DFT results

(101)-oriented alpha-cristobalite SiO2 with 4.9 Q3 Si-OH surface sites per nm², band of the Si-O stretch of OH bonded to Si (mixed with the motion of the slab's own bonds; bend of OH bonded to Si; 2 modes per cell) at the reacting site before the step O-SiMe3* + ZnEt2 → O-ZnEt* + SiMe3Et (earlier: SiMe3(NMe2) binds at O-H and loses NMe2 as HNMe2), 1.6 nm² supercell | PBEsol (remark: not checked against measurements) | IR band intensity per simulation cell (electric field along the surface normal): 2.8 km/mol